PET-OMAD-S (machine-learned potential) gives a neutral Ca-on-La antisite (site 1 of 4) in CaLa9Y2 [P4/mmm] (24-atom cell, from the pure elements) an E_form of -0.4 eV.
r²SCAN+rVV10 gives a 2D form of rhombohedral Bi2Te3 [R-3m, No. 166] (3 layers) a conduction band minimum below the vacuum level of 4.4 eV. In experiments on Bi2Te3 (R-3m), the electron affinity is 5.2 eV.
PET-MAD-S 1.6 (machine-learned potential) predicts that Bi4PdRh [P4/mmm, No. 123] has an elastic constant C44 of 7.93 GPa, a Poisson's ratio (Voigt–Reuss–Hill average) of 0.404, a polycrystalline longitudinal sound velocity of 2.984 km s⁻¹, an aggregate shear-wave velocity VS of 1.197 km s⁻¹ and a Debye temperature ΘD from the average sound velocity of 136.1 K.
GGA-PBEsol predicts that Sb substituting for Bi (next to 6 Cu) in AuCu5Sn4Bi2 [P3m1] (1 in 6) has an electronic density of states near the Fermi level (within about 0.4 eV) of 0.393 states/eV per atom.
OFR2 gives substitutional Hf on the Zr site (HfZr) (site 2 of 3) in Zr2S3 [R-3, No. 148] (1 in 16) (remark: doubtful: it includes the strain energy of another functional's geometry) an energy of substitution of 0.2 eV.
r²SCAN predicts that substitutional Ag on the Zn site (AgZn) (next to 2 Ge and 1 Zn) in Zn3La2Ge [Pmm2, No. 25] (1 in 12) has a length of lattice vector a of 4.210 Å, a lattice parameter b of 4.363 Å, a unit-cell edge length c of 7.704 Å, an avg. dopant–NN distance (3 neighbors) of 2.636 Å and a ΔV_atom/V_atom of 0.588 %.
r²SCAN predicts that a neutral interstitial Cu atom (Cu_i) in Mg2STe [R3m, No. 160] (64-atom cell) has a largest host-atom relaxation distance of 0.103 Å.
r²SCAN gives Zn substituting for Cu (site 1 of 2) in Sc4CoCu3 [P4/mmm] (1 in 12) (remark: doubtful) a total spin magnetic moment of the cell of 2.441 μB.